r2SCANh gives Ba3SrCu4O6 (barium strontium copper oxide) (P1, No. 1) (remark: doubtful: it includes the strain energy of another functional's geometry) an excess enthalpy over a mechanical mixture of C2/m Ba2Cu2O3 and C2/m Sr2Cu2O3 of 3.808 meV/atom.